Computed values

formula	case	method	remark	log10 uptake rate on Ru(0001) minus log10 uptake rate on Ta₂O₅ at 250 °C	log10 uptake rate on Ru(0001) minus log10 uptake rate on Ta₂O₅ at 350 °C
clean Ru(0001) vs. amorphous Ta₂O₅ with 4.7 OH/nm²	initial uptake of tris(acetylacetonato)ruthenium with no inhibitor, precursor gas at 10 Pa	transition-state theory on rev-vdW-DF2//r2SCAN+rVV10 (no better than guessing on published processes)	this method missed its lab check on sticking probabilities; first steps on ideal surfaces, not a film's selectivity; one patch of a glass that a learned potential made; the slab has a lower form; this approach missed its lab check on selectivity; uptake on Ru(0001) may be too high	8.5	8.5